First-principles data

Within r2SCAN+rVV10, the PtO2(010) (Pnnm)/Mg2Si(110) (Fm-3m) interface is found to have an interfacial work of separation of 5.40 J m⁻², a minimum interfacial distance of 1.67 Å and an interfacial dipole of 3.28 eV.
Within r2SCAN+rVV10, P63mc GaN(11-20) on R-3 MgTiO3(01-12) is found to have an interfacial work of separation of 2.61 J m⁻², a minimum interfacial distance of 1.89 Å and an interfacial dipole of 0.701 eV.
the InSb/InAlSb (75% In) heterojunction (substrate: InSb(001)) was studied in HSE06+SOC, where its conduction band offset of the second layer with respect to the first layer equals 0.255 eV, its valence band offset of the first layer with respect to the second layer equals 0.0545 eV, its theoretical bandgap of the first layer equals 0.0771 eV and its theoretical bandgap of the second layer equals 0.387 eV.
the CoGa(110) (Pm-3m)/CaS(100) (Fm-3m) interface was studied in r2SCAN+rVV10 (remark: this method failed a lab check: work of separation), where its interfacial work of separation equals 0.747 J m⁻².
the Au(001)/SrF2(110) (fluorite type) interface was studied in r2SCAN+rVV10 (remark: this method failed a lab check: a work of adhesion's change between two substrates), where its interfacial work of separation equals 0.500 J m⁻², its adhesion energy W_ad (capped at twice the metal's surface energy) equals 0.499 J m⁻² and its contact angle equals 130 degrees.
the In(001) (I4/mmm)/Rh(111) (Fm-3m) interface was studied in r2SCAN+rVV10, where its interfacial work of separation equals 3.08 J m⁻², its minimum interfacial distance equals 2.62 Å and its junction contact potential equals -1.21 eV.
Within r2SCAN+rVV10, the LiGa(111) (Fd-3m)/Bi4Se3(0001) (R-3m) interface is found to have an interfacial work of separation of 0.902 J m⁻², a minimum interfacial distance of 2.46 Å and a junction contact potential of -1.96 eV.
Within r2SCAN+rVV10 with HSE06 band edges, an AgScSe2(10-12) (P-3m1)/ScBO3(10-14) (R-3c) heterostructure is found to have a valence band offset of the film with respect to the substrate of 3.57 eV and a conduction band offset of the film with respect to the substrate of -1.39 eV.
Within r2SCAN+rVV10, the Ta2Si(101) (I4/mcm)/CaSnO3(01-12) (R-3) interface is found to have a minimum interfacial distance of 1.88 Å and an interfacial dipole of 1.21 eV.
the Ba2Nb5O9(001) (P4/mmm)/Sb2Te2Se(0001) (R-3m) interface was studied in r2SCAN+rVV10 (remark: this method failed a lab check: work of separation), where its interfacial work of separation equals 0.739 J m⁻².
Within r2SCAN+rVV10, the Ni(111)/Al2O3(0001) (corundum structure) interface (remark: this method failed a lab check: a work of adhesion's change between two substrates) is found to have an interfacial work of separation of 1.45 J m⁻², an adhesion energy W_ad (capped at twice the metal's surface energy) of 1.45 J m⁻² and a contact angle of 114 degrees. In experiments on Ni on Al2O3, the work of adhesion is 0.645 J/m² (solid metal).
Nb3Ti on amorphous HfSiO4 was studied in r²SCAN (remark: a learned potential made the glass), where its Φ_m,vac (separated metal slab) equals 3.64 eV and its work of separation with slabs frozen at the interface geometry equals 2.37 J m⁻².
CsSO2F (space group P21/m) was studied in r2SCAN+rVV10, where its bulk modulus equals 18 GPa.
Within r2SCAN+rVV10 with HSE06 band edges, a CaCN2(01-12) (R-3m)/CaSe(100) (Fm-3m) heterostructure is found to have a valence band offset of the film with respect to the substrate of -1.12 eV and a conduction band offset of the film with respect to the substrate of 0.883 eV.
Within r²SCAN, Bi on a CdS(10-10) substrate is found to have a specific interface energy γ_i of 0.492 J m⁻².
P-3m1 La2O3(01-11) on P-3m1 SrZn2P2(0001), fit 2 was studied in r2SCAN+rVV10 with HSE06 band edges, where its valence band offset of the film with respect to the substrate equals -3.13 eV and its conduction band offset of the film with respect to the substrate equals 0.698 eV.